Q: What does r2SCAN+rVV10 give for PbIn<sub>6</sub>Pt<sub>2</sub>Ce in I4/mmm, no. 139?
A: The bulk elastic modulus is 83 GPa.

Task: estimate the r2SCAN+U+rVV10 result for FeCu<sub>2</sub>O<sub>4</sub> in Imma, no. 74.
Answer: bulk elastic modulus 168 GPa

Task: estimate the DFT-r2SCAN result for ordered Ta<sub>1.5</sub>Nb<sub>0.5</sub>Ru in Cmmm, no. 65.
Answer: bulk elastic modulus 245 GPa

Q: What does r2SCAN+rVV10 give for In15WSe16S8 in Cm?
A: The bulk elastic modulus is 19 GPa.